Computed values

non-crystalline SiCN hydrogenated to 39 at.% H (cell formula Si36N22C28H54), reaction Si-C + HBr → Si-Br + H-C of one molecule with one Si-C bond, pristine host without the molecule, one typical scissile bond (1.89 Å), target Si bearing 3 N and 1 C, leaving-group C attached to 2 H and 2 Si at 107°, 110° and 115° to the scissile bond; r2SCAN+rVV10 (remark: the glass is a bond-switching model); q_Bader(attacked Si): 3.00 e; Bader charge on the leaving C atom: -1.45 e